Calculated properties

cubic BN (F-43m) with C at 6.25% of the N positions and a dopant density of 5.3 × 10²¹ /cm³, neutral dopants in a periodic supercell, undoped r2SCAN lattice parameters, without SOC; HSE06 on r2SCAN geometries (remark: not checked against measurements); dopant scattering potential for holes (rms matrix element times cell volume, between states 1.23 Å⁻¹ apart and 0.47 eV from the band edge): 91 eV Å³
tetragonal SrTiO3 (I4/mcm), Na on Sr's site next to Sc on Ti's site, charge -1, spin 1/2, about C1 symmetry, nucleus: O with 2 Ti at 1.90 to 2.08 Å and 2 Sr at 2.64 to 2.67 Å, 2.6 Å from the atom with the most spin; r2SCAN on HSE06 geometries (remark: this charge is never the stable one; some of the distortion may be the host's own); quadrupole coupling eQVzz/h of ¹⁷O: -2.24 MHz; net spin on the atom (in its Voronoi cell): 0.128 electrons